First-principles data

We ran CCSD(T)//PBE0-D3(BJ) on the gas-phase reaction ZnMe2 + NH3 → ZnMe(NH2) + CH4 (remark: not checked against measurements) and found that its ΔH(298 K) of reaction is -37.1 kJ mol⁻¹.

When the gas-phase reaction CH3C(CH3)2CH3 → CH3C(CH3)CH3 + CH3 is calculated with CCSD(T)//PBE0-D3(BJ), the enthalpy change for the reaction at 298 K is 365.2 kJ mol⁻¹.

When the gas-phase reaction AlH2(EtCp) → AlH(EtCp) + H is calculated with RPBE//PBE0-D3(BJ) (remark: not checked against measurements), the enthalpy change for the reaction at 298 K is 304.3 kJ mol⁻¹.

We ran PBE0-D3(BJ)//ωB97X-D3(BJ) on the gas-phase ligand-exchange reaction RhCl(CO)₂ + AlI₃ → RhI(CO)₂ + AlClI₂ (remark: not checked against measurements) and found that its molar reaction enthalpy Δ_rH at T = 298 K is -38.1 kJ mol⁻¹.

When the gas-phase reaction RuCl2(CO)3 → RuCl2(CO)2 + CO is calculated with PBE0-D3(BJ) (remark: not checked against measurements), the enthalpy change for the reaction at 298 K is 140.1 kJ mol⁻¹ and the Δ_rS(298 K, 1 bar) is 152 J/(mol K).

When the gas-phase reaction cyclo[C(CH3)(SiI3)CHCHCHCH] → MeCp + SiI3 is calculated with rev-vdW-DF2//PBE0-D3(BJ) (remark: not checked against measurements), the enthalpy change for the reaction at 298 K is 231.1 kJ mol⁻¹.

When the gas-phase conversion of AlH(CH₃)₂ to Al(SiH₃)(CH₃)₂ via silylation by Si₂H₆ with release of SiH₄ is calculated with r2SCAN-D4//ωB97X-D3(BJ) (remark: not checked against measurements), the molar reaction enthalpy Δ_rH at T = 298 K is -2.5 kJ mol⁻¹.

When the gas-phase reaction SiH(CH3)3 → SiH(CH3)2 + CH3 is calculated with r2SCAN+rVV10//PBE0-D3(BJ) (remark: not checked against measurements), the enthalpy change for the reaction at 298 K is 354.0 kJ mol⁻¹.